First-principles data

Compound, Symmetry, Functional, Remark, E_f [eV per atom]
La2S2Te, Immm, MACE-MPA-0 (machine-learned potential), -, -2.01
KTl2AlF6, Fm-3m, SevenNet-l3i5 (machine-learned potential), -, -2.80
intermetallic TiVCr₄, No. 216, revTPSS, -, -0.02
SrCu2O2, I41/amd, TM, doubtful: it includes the strain energy of another functional's geometry, -1.37
zinc indium lead chloride ZnIn₂PbCl₆, No. 146, PET-MAD-S 1.6 (machine-learned potential), -, -1.17
Sr₉Te₂Se, No. 12, AM05, doubtful: it includes the strain energy of another functional's geometry, -0.79
CaPbSO₆, No. 149, r²SCAN+rVV10, -, -1.53
AlB3Sb2As2, Cm, rev-vdW-DF2, doubtful: it includes the strain energy of another functional's geometry, 0.29
ordered Mg₀.₂₅Cd₀.₅Zn₀.₂₅Te, No. 160, SCAN+rVV10, -, -0.56
Cd3MgS3Te, P3m1, PBEsol, -, -0.73
yttrium osmium phosphide YOs₂P₂, No. 139, r²SCAN, -, -0.86
copper lanthanum nitride CuLa₂N₂, No. 139, PET-MAD-S 1.6 (machine-learned potential), -, -1.20
A15 Nb3Ga, Pm-3n, r²SCAN, -, -0.24
BaSiTeO₆, No. 188, SevenNet-l3i5 (machine-learned potential), -, -2.10
intermetallic BaRu₂Sn, No. 166, MACE-MPA-0 (machine-learned potential), -, 0.04
Ga₅AlP₅As, No. 156, HSE06, -, -0.53
barium lead fluoride BaPb₃F₈, No. 221, r²SCAN, -, -2.96
scandium gallium aluminum germanide Sc₃GaAl₃Ge₂, No. 189, HSE06, doubtful: it includes the strain energy of another functional's geometry, -0.60
Sr2NaO2Br, R-3m, r²SCAN+D4, doubtful: it includes the strain energy of another functional's geometry, -2.43
magnesium niobium oxide Mg₂Nb₂O₇, No. 12, optB86b-vdW, doubtful: it includes the strain energy of another functional's geometry, -2.92
strontium iridium gold carbide Sr₂IrAuC, No. 123, MACE-MPA-0 (machine-learned potential), -, -0.42
intermetallic TaW₃, No. 63, MACE-MPA-0 (machine-learned potential), -, -0.08
ordered Ga₀.₂Al₀.₈As, No. 82, PBEsol, -, -0.41
intermetallic Pd₇Tl, No. 139, PBEsol, -, -0.10
LiAsF₆ (lithium hexafluoroarsenate), No. 225, r²SCAN+D3(BJ)-ATM, -, -2.58
vanadium tungsten silicide V₂WSi₆, No. 21, r²SCAN, -, -0.40
ordered Mg₀.₂₅Zn₀.₂₅Hg₀.₅S, No. 8, HSE06, -, -0.74
Ti3Ir2NiZnAl2, Amm2, MS-B86bl, -, -0.73
Ta₂TiSi₂C₅, No. 156, PET-MAD-S 1.6 (machine-learned potential), -, -0.21
PtZnSi, F-43m, vdW-DF-cx, -, -0.34
intermetallic Pt₂ZnGa₂, No. 164, PBEsol, -, -0.57
zirconium palladium aluminum antimonide Zr₂Pd₂AlSb, No. 122, HSE06, -, -0.95